First-principles data

Crystal, Symmetry, Method, Average volume per atom [Å^3/atom]
ZnPdFe2Mn2, "Cm, #8", DFT (r2SCAN), 13.4
Rb4IBr3, Pm-3m, rev-vdW-DF2, 43.0
AlNi3NaO8, "P-3m1, #164", r2SCAN+rVV10, 10.2
MgLi2Br4, "I-42m, #121", r2SCAN+rVV10, 27.5